DFT results

## a shorted capacitor of wurtzite Ga0.67Sc0.33N (0001) between Hf-ended HfN(111) electrodes, 8 cation planes thick, ordered alloy with zigzag chains of the rarer cation, rock-salt HfN strained to fit the film, single domain, planes counted from the interface that the polarization points away from
r2SCAN+rVV10 results
remark: not checked against measurements; an interface reacted
electronic density of states D(E_F) in cation layer 7: 0.13 per eV per cation
electronic density of states D(E_F) in cation layer 8: 0.33 per eV per cation